LDA run on TaNb3AsP3 (Pmm2) finished: density of states within about 0.2 eV of the Fermi energy = 0.137 states/eV per atom
r²SCAN+rVV10 run on Co3V2 (I4/mmm) finished: density of states within about 0.2 eV of the Fermi energy = 0.811 states/eV per atom, spin polarization near the Fermi level = -10.12 %, maximum local spin moment = 1.642 μ_B
PBEsol run on CGe5 (I-4m2) finished: density of states within about 0.2 eV of the Fermi energy = 0.114 states/eV per atom, free-carrier plasma energy averaged over all directions = 1.771 eV, free-carrier plasma energy in the ab plane = 1.846 eV, Drude ħω_p (c-axis component) = 1.612 eV, product of resistivity and electron mean free path, averaged over directions = 73.81 10⁻¹⁶ Ω m², ρ_0λ within the basal plane = 69.17 10⁻¹⁶ Ω m²
HISS run on AgPt3 (P-6m2) finished: density of states within about 0.2 eV of the Fermi energy = 0.667 states/eV per atom, Fermi-surface average of v_F = 6.828 10⁵ m/s
r²SCAN+rVV10+SOC run on IrTaZr2 (P42/mmc) finished: density of states within about 0.2 eV of the Fermi energy = 0.869 states/eV per atom
TM run on STeTi (P-3m1), (0001) plane strained biaxially by -3% finished: density of states within about 0.2 eV of the Fermi energy = 0.487 states/eV per atom
HSE06 run on N3Ta2V (Cm), in the Ta2NbN3 lattice finished: density of states within about 0.2 eV of the Fermi energy = 0.041 states/eV per atom
optB86b-vdW run on BaSnTe (P-6m2) finished: density of states within about 0.2 eV of the Fermi energy = 0.580 states/eV per atom, Fermi-surface average of v_F = 5.706 10⁵ m/s